First-principles data

glassy In₂O₃, O atom (neighbours In at 2.10 Å (which has 5 O), In at 2.15 Å (6 O), In at 2.26 Å (6 O)), non-defective cell, melt-quench realization 2, spectrum broadened by 1 eV, photon energies calibrated using the experimental ZnO peak
functional: r2SCAN with a full core hole
remark: not checked against measurements; a learned potential made the glass
peak cross-section of the O K-edge absorption (1st of 3 peaks): 0.89 Mb
peak cross-section of the O K-edge absorption (2nd of 3 peaks): 0.78 Mb
peak cross-section of the O K-edge absorption (3rd of 3 peaks): 0.33 Mb

amorphous ternary oxide containing indium and gallium in a mole ratio of 1 to 1, O atom (of a hydroxyl; neighbours Ga at 1.92 Å (which has 5 O), In at 2.21 Å (6 O), In at 2.52 Å (6 O); H at 0.969 Å; 0.97 Å from the defect) at interstitial H (charge +1; as a hydroxyl; nearest metals Ga at 2.4 Å, In at 2.6 Å, Ga at 2.9 Å, In at 3.0 Å and In at 3.2 Å), 1 eV broadening, energies calibrated against the measured ZnO peak
functional: LAK with a full core hole on r2SCAN geometries
remark: not checked against measurements; a learned potential made the glass
peak cross-section of the O K-edge absorption (1st of 2 peaks): 1.38 Mb
peak cross-section of the O K-edge absorption (2nd of 2 peaks): 0.90 Mb

amorphous Ga2O3, O atom (neighbours Ga at 1.88 Å (which has 4 O), Ga at 1.89 Å (4 O), Ga at 1.95 Å (5 O); 1.97 Å from the defect) at an O vacancy (charge +2; the missing O was bonded to 2 Ga; nearest metals Ga at 2.4 Å, Ga at 2.7 Å, Ga at 3.0 Å, Ga at 3.3 Å and Ga at 3.5 Å), 1 eV broadening, energy scale calibrated to ZnO's measured peak
functional: LAK with a full core hole on r2SCAN geometries
remark: not checked against measurements; a learned potential made the glass
peak cross-section of the O K-edge absorption (1st of 3 peaks): 1.60 Mb
peak cross-section of the O K-edge absorption (2nd of 3 peaks): 0.67 Mb
peak cross-section of the O K-edge absorption (3rd of 3 peaks): 0.66 Mb

amorphous InGaZnO4, O atom (neighbours In at 2.07 Å (which has 5 O), In at 2.14 Å (6 O), In at 2.17 Å (6 O)), defect-free, quenched sample 8, 1 eV broadening, energy scale calibrated to ZnO's measured peak
functional: LAK with a full core hole on r2SCAN geometries
remark: not checked against measurements; a learned potential made the glass
peak cross-section of the O K-edge absorption (1st of 2 peaks): 1.00 Mb
peak cross-section of the O K-edge absorption (2nd of 2 peaks): 0.77 Mb

amorphous multicomponent oxide with In, Ga and Zn cations in a mole ratio of 1:3:2, O atom (of a hydroxyl; neighbours Ga at 1.84 Å (which has 4 O), In at 2.17 Å (6 O); H at 0.997 Å; 1.0 Å from the defect) at interstitial H (charge +1; as a hydroxyl; nearest metals Zn at 2.4 Å, Ga at 2.4 Å, In at 2.7 Å, Zn at 3.1 Å and In at 3.1 Å), 1 eV broadening, energies calibrated against the measured ZnO peak
functional: r2SCAN with half a core hole
remark: not checked against measurements; a learned potential made the glass
peak cross-section of the O K-edge absorption (1st of 3 peaks): 0.69 Mb
peak cross-section of the O K-edge absorption (2nd of 3 peaks): 1.77 Mb
peak cross-section of the O K-edge absorption (3rd of 3 peaks): 0.68 Mb

amorphous In-Ga-Zn oxide (In:Ga:Zn = 5:1:3), O atom (neighbours Zn at 1.97 Å (which has 4 O), In at 2.11 Å (5 O), In at 2.16 Å (6 O), In at 2.52 Å (6 O)), defect-free, quenched sample 1, 1 eV broadening, energy scale calibrated to ZnO's measured peak
functional: r2SCAN with a full core hole
remark: not checked against measurements; a learned potential made the glass
peak cross-section of the O K-edge absorption (1st of 3 peaks): 0.90 Mb
peak cross-section of the O K-edge absorption (2nd of 3 peaks): 0.92 Mb
peak cross-section of the O K-edge absorption (3rd of 3 peaks): 0.43 Mb

amorphous multicomponent oxide with In, Ga and Zn cations in a mole ratio of 1:1:4, O atom (neighbours Zn at 1.87 Å (which has 4 O), Zn at 2.07 Å (4 O), In at 2.10 Å (5 O), Zn at 2.44 Å (5 O); 3.99 Å from the defect) at an O vacancy (charge 0; the missing O was bonded to 1 Ga and 2 Zn; nearest metals Ga at 1.5 Å, Zn at 1.7 Å, Zn at 1.7 Å, Zn at 3.4 Å and Zn at 3.4 Å), 1 eV broadening, energies calibrated against the measured ZnO peak
functional: r2SCAN with a full core hole
remark: not checked against measurements; a learned potential made the glass
peak cross-section of the O K-edge absorption (1st of 3 peaks): 0.77 Mb
peak cross-section of the O K-edge absorption (2nd of 3 peaks): 0.88 Mb
peak cross-section of the O K-edge absorption (3rd of 3 peaks): 0.71 Mb

amorphous multicomponent oxide with In, Ga and Zn cations in a mole ratio of 4:2:3, O atom (neighbours In at 2.07 Å (which has 5 O), In at 2.12 Å (6 O), In at 2.14 Å (6 O)), non-defective cell, melt-quench realization 3, spectrum broadened by 1 eV, photon energies calibrated using the experimental ZnO peak
functional: r2SCAN with a full core hole
remark: not checked against measurements; a learned potential made the glass
peak cross-section of the O K-edge absorption (1st of 3 peaks): 1.03 Mb
peak cross-section of the O K-edge absorption (2nd of 3 peaks): 0.61 Mb
peak cross-section of the O K-edge absorption (3rd of 3 peaks): 0.41 Mb

amorphous In-Ga-Zn oxide (In:Ga:Zn = 3:1:2), O atom (neighbours Zn at 1.92 Å (which has 4 O), Zn at 2.08 Å (4 O), In at 2.17 Å (6 O), In at 2.24 Å (5 O); 1.94 Å from the defect) at an O vacancy (charge +2; the missing O was bonded to 2 In and 1 Zn; nearest metals Zn at 2.0 Å, In at 2.3 Å, In at 2.6 Å, Ga at 3.2 Å and Zn at 3.3 Å), 1 eV broadening, energy scale calibrated to ZnO's measured peak
functional: r2SCAN with half a core hole
remark: not checked against measurements; a learned potential made the glass
peak cross-section of the O K-edge absorption (1st of 3 peaks): 1.21 Mb
peak cross-section of the O K-edge absorption (2nd of 3 peaks): 0.83 Mb
peak cross-section of the O K-edge absorption (3rd of 3 peaks): 0.46 Mb

amorphous In-Ga-Zn oxide (In:Ga:Zn = 2:1:2), O atom (neighbours Ga at 1.86 Å (which has 4 O), Ga at 1.92 Å (5 O), Zn at 1.97 Å (4 O)), defect-free, quenched sample 1, 1 eV broadening, energy scale calibrated to ZnO's measured peak
functional: r2SCAN with a full core hole
remark: not checked against measurements; a learned potential made the glass
peak cross-section of the O K-edge absorption (the only peak): 1.29 Mb

amorphous ternary oxide containing indium and gallium in a mole ratio of 3 to 1, O atom (neighbours Ga at 1.92 Å (which has 5 O), Ga at 1.95 Å (5 O), In at 2.11 Å (5 O)), non-defective cell, melt-quench realization 1, spectrum broadened by 1 eV, photon energies calibrated using the experimental ZnO peak
functional: r2SCAN with a full core hole
remark: not checked against measurements; a learned potential made the glass
peak cross-section of the O K-edge absorption (1st of 3 peaks): 0.99 Mb
peak cross-section of the O K-edge absorption (2nd of 3 peaks): 0.53 Mb
peak cross-section of the O K-edge absorption (3rd of 3 peaks): 0.73 Mb

amorphous multicomponent oxide with In, Ga and Zn cations in a mole ratio of 1:1:2, O atom (neighbours Ga at 1.82 Å (which has 4 O), Zn at 1.94 Å (4 O), In at 2.10 Å (5 O)), non-defective cell, melt-quench realization 2, spectrum broadened by 1 eV, photon energies calibrated using the experimental ZnO peak
functional: LAK with a full core hole on r2SCAN geometries
remark: not checked against measurements; a learned potential made the glass
peak cross-section of the O K-edge absorption (1st of 3 peaks): 0.91 Mb
peak cross-section of the O K-edge absorption (2nd of 3 peaks): 0.99 Mb
peak cross-section of the O K-edge absorption (3rd of 3 peaks): 0.51 Mb

amorphous multicomponent oxide with In, Ga and Zn cations in a mole ratio of 10:1:1, mean spectrum of 8 random O atoms, non-defective cell, melt-quench realization 2, spectrum broadened by 1 eV, photon energies calibrated using the experimental ZnO peak
functional: r2SCAN with a full core hole
remark: not checked against measurements; a learned potential made the glass
peak cross-section of the O K-edge absorption (1st of 2 peaks): 0.95 Mb
peak cross-section of the O K-edge absorption (2nd of 2 peaks): 0.74 Mb

amorphous In-Ga-Zn oxide (In:Ga:Zn = 5:1:6), O atom (neighbours Ga at 1.88 Å (which has 4 O), Zn at 2.00 Å (4 O), Zn at 2.01 Å (4 O), Zn at 2.18 Å (4 O)), defect-free, quenched sample 1, 1 eV broadening, energy scale calibrated to ZnO's measured peak
functional: LAK with a full core hole on r2SCAN geometries
remark: not checked against measurements; a learned potential made the glass
peak cross-section of the O K-edge absorption (1st of 3 peaks): 1.08 Mb
peak cross-section of the O K-edge absorption (2nd of 3 peaks): 1.06 Mb
peak cross-section of the O K-edge absorption (3rd of 3 peaks): 0.47 Mb

amorphous In-Ga-Zn oxide (In:Ga:Zn = 1:2:1), O atom (of a hydroxyl; neighbours Zn at 1.92 Å (which has 4 O), Zn at 1.99 Å (5 O); H at 0.964 Å; 0.96 Å from the defect) at interstitial H (charge +1; as a hydroxyl; nearest metals Zn at 2.4 Å, Zn at 2.5 Å, Zn at 2.7 Å, Ga at 3.1 Å and Ga at 3.1 Å), 1 eV broadening, energy scale calibrated to ZnO's measured peak
functional: r2SCAN with a full core hole
remark: not checked against measurements; a learned potential made the glass
peak cross-section of the O K-edge absorption (1st of 2 peaks): 1.23 Mb
peak cross-section of the O K-edge absorption (2nd of 2 peaks): 0.71 Mb

amorphous ternary oxide containing indium and zinc in a mole ratio of 1 to 1, O atom (neighbours Zn at 2.00 Å (which has 4 O), Zn at 2.02 Å (4 O), Zn at 2.09 Å (4 O), In at 2.20 Å (6 O); 3.44 Å from the defect) at an O vacancy (charge 0; the missing O was bonded to 1 In and 3 Zn; nearest metals In at 1.7 Å, Zn at 1.7 Å, Zn at 1.7 Å, Zn at 2.6 Å and Zn at 3.3 Å), 1 eV broadening, energies calibrated against the measured ZnO peak
functional: LAK with a full core hole on r2SCAN geometries
remark: not checked against measurements; a learned potential made the glass
peak cross-section of the O K-edge absorption (1st of 3 peaks): 0.98 Mb
peak cross-section of the O K-edge absorption (2nd of 3 peaks): 0.78 Mb
peak cross-section of the O K-edge absorption (3rd of 3 peaks): 0.70 Mb

amorphous multicomponent oxide with In, Ga and Zn cations in a mole ratio of 2:1:1, O atom (neighbours Zn at 1.90 Å (which has 4 O), Ga at 1.97 Å (5 O), In at 2.05 Å (6 O)), non-defective cell, melt-quench realization 3, spectrum broadened by 1 eV, photon energies calibrated using the experimental ZnO peak
functional: LAK with a full core hole on r2SCAN geometries
remark: not checked against measurements; a learned potential made the glass
peak cross-section of the O K-edge absorption (1st of 4 peaks): 0.91 Mb
peak cross-section of the O K-edge absorption (2nd of 4 peaks): 0.63 Mb
peak cross-section of the O K-edge absorption (3rd of 4 peaks): 0.57 Mb
peak cross-section of the O K-edge absorption (4th of 4 peaks): 0.57 Mb

amorphous multicomponent oxide with In, Ga and Zn cations in a mole ratio of 1:3:6, O atom (neighbours Ga at 1.82 Å (which has 4 O), Zn at 1.95 Å (4 O), Zn at 1.99 Å (4 O); 2.77 Å from the defect) at an O vacancy (charge +2; the missing O was bonded to 1 In, 2 Ga and 1 Zn; nearest metals Zn at 2.3 Å, In at 2.6 Å, Ga at 2.8 Å, Ga at 2.9 Å and Ga at 3.1 Å), 1 eV broadening, energies calibrated against the measured ZnO peak
functional: r2SCAN with a full core hole
remark: not checked against measurements; a learned potential made the glass
peak cross-section of the O K-edge absorption (1st of 2 peaks): 1.13 Mb
peak cross-section of the O K-edge absorption (2nd of 2 peaks): 0.40 Mb

amorphous In-Ga-Zn oxide (In:Ga:Zn = 3:1:1), O atom (neighbours Zn at 1.99 Å (which has 4 O), In at 2.14 Å (6 O), In at 2.23 Å (6 O), In at 2.35 Å (6 O)), defect-free, quenched sample 2, 1 eV broadening, energy scale calibrated to ZnO's measured peak
functional: r2SCAN with half a core hole
remark: not checked against measurements; a learned potential made the glass
peak cross-section of the O K-edge absorption (1st of 3 peaks): 0.98 Mb
peak cross-section of the O K-edge absorption (2nd of 3 peaks): 1.19 Mb
peak cross-section of the O K-edge absorption (3rd of 3 peaks): 0.77 Mb

amorphous In-Ga-Zn oxide (In:Ga:Zn = 4:1:1), O atom (neighbours Ga at 1.90 Å (which has 5 O), In at 2.01 Å (5 O), In at 2.07 Å (6 O)), defect-free, quenched sample 3, 1 eV broadening, energy scale calibrated to ZnO's measured peak
functional: LAK with a full core hole on r2SCAN geometries
remark: not checked against measurements; a learned potential made the glass
peak cross-section of the O K-edge absorption (1st of 2 peaks): 1.07 Mb
peak cross-section of the O K-edge absorption (2nd of 2 peaks): 0.68 Mb